First-principles data

Task: estimate the r2SCAN result for an excess hydrogen atom in a-TiSi (mean over cells, at the highest saddle of the easiest endless path) (remark: a learned potential made the glass).
Answer: distance from H to the nearest host atom 1.71 Å and coordination number of H 3

Q: What does r2SCAN give for an excess hydrogen atom in a-WSi2 (mean over cells, at the highest saddle of the easiest endless path) (remark: a learned potential made the glass)?
A: The distance from H to the nearest host atom is 1.79 Å and the coordination number of H is 3.3.